Calculated properties

1. Ag1 C2 Rb1(110) surface (P4/mmm), slab thickness = 18.9 Å: r²SCAN E_vac − E_CBM 2.36 eV